## amorphous InGaZnO4 (cooled at 3 K/ps), Zn atom (bonded to 5 O; to 6 O without the defect; 2.48 Å from the defect) at interstitial H (charge -1; as H on metal; nearest metals In at 1.9 Å, Zn at 1.9 Å, Zn at 2.5 Å, In at 3.2 Å and In at 3.3 Å)
r2SCAN results
remark: such values missed their lab check; a learned potential made the glass; usually not the lowest form at this charge; includes a lasting rearrangement of the glass; the sign means little, as η is near 1
quadrupole coupling C_Q of ⁶⁷Zn: 21.1 MHz
field-gradient asymmetry η: 0.98

## amorphous In-Zn-O with In:Zn = 1:3, Zn atom (bonded to 5 O at 1.94 to 2.22 Å), non-defective cell, melt-quench realization 2
r2SCAN results
remark: such values missed their lab check; a learned potential made the glass
quadrupole coupling C_Q of ⁶⁷Zn: -10.6 MHz
field-gradient asymmetry η: 0.48

## a-InGaZnO (In:Ga:Zn = 1:1:4), Zn atom (bonded to 4 O; 2.97 Å from the defect) at interstitial H (charge -1; as H on metal; nearest metals Zn at 1.6 Å, Zn at 1.8 Å, In at 2.9 Å, Zn at 3.0 Å and In at 3.3 Å)
r2SCAN results
remark: such values missed their lab check; a learned potential made the glass; usually not the lowest form at this charge
quadrupole coupling C_Q of ⁶⁷Zn: 24.1 MHz
field-gradient asymmetry η: 0.47

## a-InGaZnO (In:Ga:Zn = 1:1:2), Zn atom (bonded to 4 O; 3.59 Å from the defect) at an O vacancy (charge 0; the missing O was bonded to 1 In and 3 Zn; nearest metals In at 1.6 Å, Zn at 1.8 Å, Zn at 2.3 Å, Zn at 2.4 Å and Ga at 3.6 Å)
LAK on r2SCAN geometries results
remark: such values missed their lab check; a learned potential made the glass
quadrupole coupling C_Q of ⁶⁷Zn: -16.5 MHz